Calculated properties

r2SCAN meta-GGA run on Pt14CuGe in P-1 finished: rigidity modulus = 53 GPa, modulus of elasticity in tension = 149 GPa